With r2SCAN+rVV10, we obtain for MoO3 in Pc, no. 7 (remark: elastically unstable) a calculated density of 4.76 g/cm^3. Experimentally, MoO3 (Pnma) has a density of 4.696 g/cm³ (299 K).
Calculations on La2Pd4ZnGa3 in P-4m2, no. 115 with DFT-r2SCAN yield a calculated density of 8.31 g/cm^3.
Calculations on C8H6Br2CdN4 in Cmcm, no. 63 with r2SCAN+rVV10 yield a calculated density of 2.64 g/cm^3.
With DFT-r2SCAN, we obtain for Mg2Pt3Zn in P-3m1, no. 164 (remark: elastically unstable) a calculated density of 13 g/cm^3.
Calculations on La3TeO7 in Cmcm with DFT-r2SCAN yield a calculated density of 6.31 g/cm^3.
Calculations on Sr7CaMnTi7O24 in R3m, no. 160 with r2SCAN+U yield a calculated density of 5.03 g/cm^3.
Calculations on MgZnGa3 in P2_1/m, no. 11 with DFT-r2SCAN yield a calculated density of 5.57 g/cm^3.
Calculations on Sr2Pt4In3Sb in P-4m2 with DFT-r2SCAN yield a calculated density of 10.1 g/cm^3.
Calculations on BiRuO4 in P2_1/c, no. 14 with DFT-r2SCAN (remark: elastically unstable) yield a calculated density of 8.21 g/cm^3.
With DFT-r2SCAN, we obtain for LaNiPdSnSb in P4/nmm, no. 129 a calculated density of 8.43 g/cm^3.
With DFT-r2SCAN, we obtain for La12Co6Sb in Im-3 a calculated density of 6.70 g/cm^3.
Calculations on CaGa6 in P4/mmm, no. 123 with DFT-r2SCAN yield a calculated density of 5.46 g/cm^3.
Calculations on Ba2PdZn6 in P-3m1, no. 164 with DFT-r2SCAN yield a calculated density of 6.16 g/cm^3.
Calculations on ZrMo2O8 in P-3m1, no. 164 with r2SCAN+rVV10 yield a calculated density of 4.07 g/cm^3. Experiment gives ZrMo2O8 (phase not stated) a density of 3.9 g/cm³.
Calculations on La2Pd4Sb3As in P-4m2 with DFT-r2SCAN yield a calculated density of 8.55 g/cm^3.
With r2SCAN+U, we obtain for NbWO5 in C2/c, no. 15 a calculated density of 6.91 g/cm^3.
With DFT-r2SCAN, we obtain for Bi2IrO6 in P4_2/mnm, no. 136 a calculated density of 9.25 g/cm^3.
With DFT-r2SCAN, we obtain for La3Ta2N5S2 in I4/mmm, no. 139 a calculated density of 7.77 g/cm^3.
Calculations on ZrP2O6F2 in P-3m1, no. 164 with r2SCAN+rVV10 yield a calculated density of 3.24 g/cm^3.
Calculations on HfGe2F8 in C2/m, no. 12 with r2SCAN+rVV10 (remark: elastically unstable) yield a calculated density of 4.80 g/cm^3.
With DFT-r2SCAN, we obtain for Sc2Zr3N4 in P-3m1, no. 164 a calculated density of 5.89 g/cm^3.
With r2SCAN+rVV10, we obtain for Bi2Se in P-3m1, no. 164 (remark: elastically unstable) a calculated density of 8.87 g/cm^3.
Calculations on Sr2Au2BiAs in P-6m2, no. 187 with r2SCAN+rVV10 yield a calculated density of 8.76 g/cm^3.
With DFT-r2SCAN, we obtain for Co4Ir in Imma, no. 74 a calculated density of 12.2 g/cm^3.
With DFT-r2SCAN, we obtain for Sr4InBi in Pmmn a calculated density of 4.96 g/cm^3.
Calculations on Ni3GeSe2S2 in C2, no. 5 with DFT-r2SCAN yield a calculated density of 5.25 g/cm^3.
With DFT-r2SCAN, we obtain for MnRh3Al4 in Pmmm, no. 47 a calculated density of 7.33 g/cm^3.
Calculations on Ba2Sr4Ca3 in Fmmm with DFT-r2SCAN yield a calculated density of 2.46 g/cm^3.
Calculations on Cs2H4TeO6 in C2/c, no. 15 with r2SCAN+rVV10 yield a calculated density of 4.16 g/cm^3.
With DFT-r2SCAN, we obtain for Ba2Sr6Pd in Fm-3m, no. 225 a calculated density of 3.16 g/cm^3.
With DFT-r2SCAN, we obtain for La2MgAu3Sn4 in P-4m2, no. 115 a calculated density of 9.20 g/cm^3.
Calculations on Cr2ZrO8 in P-3m1 with r2SCAN+rVV10 yield a calculated density of 3.57 g/cm^3.